DFT results

Task: estimate the RPBE//r2SCAN+rVV10 result for the reaction O-SiHCl2* + NH3 → O-SiCl2(NH2)* + H2 (co-reactant's ligand exchange; following O-H* + SiHCl3 → O-SiHCl2* + HCl; the grafted Si is bonded to one O of the surface) on SiO2(101) (α-cristobalite, 4.9 single silanols/nm²) (periodic cell with a 1.63 nm² cross section) (remark: not checked against measurements).
Answer: E(pre-reaction complex) − E(surface) − E(gas-phase reactant) -0.10 eV, reaction energy from separated reactants to separated products -0.48 eV, reaction energy from separated reactants to separated products at the most favorable site found -0.57 eV, reaction energy ΔEr before product desorption, referenced to the separated reactants -0.36 eV and desorption energy of the gaseous byproduct -0.12 eV